DFT results

According to HSE06 + transition-state theory with a kT/h prefactor, a Ga dangling bond back-bonded to three N atoms near the interface of SiO$_2$ on the polar faces of Al$_{0.25}$Ga$_{0.75}$N (0.6 Å into the Al0.25Ga0.75N from interface 1, the metal face, (0001), of Al0.25Ga0.75N against SiO2, total charge 0, reaction: among the atoms of Ga• + H2O, a step that breaks Ga-O and O-H and forms Al-O, Ga-H, Ga-O and Ga-O) (remark: one path at one site in one model; a more direct path may be much lower; an end point may not be fully relaxed; may include a change elsewhere in the stack; more than one step, with one saddle converged; the reactants have a lower arrangement; not checked against measurements) has a log10(k$_f$/s⁻¹) with zero-point energy correction at 125 °C of -7.5 and a log10(k$_f$/s⁻¹) with zero-point energy correction at 400 °C of 1.1.

According to HISS + transition-state theory with a kT/h prefactor, a Si dangling bond back-bonded to three O atoms near the SiO$_2$/Si(001) interface (3.1 Å into the amorphous SiO2 from interface 1, total charge 0, reaction: Si-H → bare Si + H on a nearby anion) (remark: one path at one site in one model; the same calculation in HSE06 missed its lab check) has a log10(k$_f$/s⁻¹) with zero-point energy correction at 125 °C of -35.0, a log10(k$_f$/s⁻¹) with zero-point energy correction at 400 °C of -15.2, a base-10 logarithm of the reverse rate constant (s⁻¹) including zero-point energy at 125 °C of -0.4 and a base-10 logarithm of the reverse rate constant (s⁻¹) including zero-point energy at 400 °C of 5.2.